First-principles data

At the GGA-PBEsol level, AgAl3 in Pmmm, No. 47 shows a resistivity ρ at 300 K of 5.9 μΩ·cm.

According to GGA-PBEsol, Sc4Zn3Si in R-3m, No. 166 has a resistivity ρ at 300 K of 40.6 μΩ·cm.